Simulation summary

indium gallium zinc oxide (ZnInGaO$_{4}$) (#160), arsenic dopant on an oxygen site, ordered structure, O site coordinated by 1 Ga and 3 Zn, neutral charge state, 1 unpaired electron, defect concentration 1×10²⁰ cm⁻³
functional: HSE06 (partly with r2SCAN force constants) + T-matrix and Boltzmann transport
remark: the same calculation in r2SCAN missed its lab check; leaves out scattering by the defect's spin or reorientation; the real, disordered material conducts heat much less well
mean inverse phonon lifetime at 0.5 THz from the defect mass difference alone: 0.0040 ns⁻¹
mean inverse phonon lifetime at 1 THz from the defect mass difference alone: 0.069 ns⁻¹
mean inverse phonon lifetime at 1.5 THz from the defect mass difference alone: 0.41 ns⁻¹
mean inverse phonon lifetime at 2 THz from the defect mass difference alone: 1.5 ns⁻¹
mean inverse phonon lifetime at 3 THz from the defect mass difference alone: 8.6 ns⁻¹
mean inverse phonon lifetime at 4 THz from the defect mass difference alone: 24 ns⁻¹

wurtzite indium(III) nitride (#186), zirconium dopant on an indium site, net charge +1 per defect, number density 1 x 10^20/cm^3, scattering by free charge carriers excluded
functional: HSE06 (partly with r2SCAN force constants) + T-matrix and Boltzmann transport
remark: the same calculation in r2SCAN missed its lab check on dopants that give free carriers
mean inverse phonon lifetime at 0.5 THz from the defect mass difference alone: 0.00075 ns⁻¹
mean inverse phonon lifetime at 1 THz from the defect mass difference alone: 0.012 ns⁻¹
mean inverse phonon lifetime at 1.5 THz from the defect mass difference alone: 0.065 ns⁻¹
mean inverse phonon lifetime at 2 THz from the defect mass difference alone: 0.23 ns⁻¹
mean inverse phonon lifetime at 3 THz from the defect mass difference alone: 3.0 ns⁻¹
mean inverse phonon lifetime at 4 THz from the defect mass difference alone: 5.9 ns⁻¹

alpha-gallia, chromium dopant on a gallium site, defect conc. 1E20/cm³, zero charge, 3 unpaired e⁻
functional: PBEsol (partly with r2SCAN force constants) + T-matrix and Boltzmann transport
remark: the same calculation in r2SCAN missed its lab check; leaves out scattering by the defect's spin or reorientation
mean inverse phonon lifetime at 1.5 THz from the defect mass difference alone: 0.018 ns⁻¹
mean inverse phonon lifetime at 2 THz from the defect mass difference alone: 0.062 ns⁻¹
mean inverse phonon lifetime at 3 THz from the defect mass difference alone: 0.43 ns⁻¹
mean inverse phonon lifetime at 4 THz from the defect mass difference alone: 2.9 ns⁻¹
mean inverse phonon lifetime at 6 THz from the defect mass difference alone: 7.4 ns⁻¹
mean inverse phonon lifetime at 8 THz from the defect mass difference alone: 10 ns⁻¹